Simulation summary

K2MnP [P4/nmm] by PBE => enthalpy of formation -0.33 eV per atom
Ag2Pb2S3 [I2_13] by r2SCAN+rVV10 => total magnetic moment per atom 0.00 μB per atom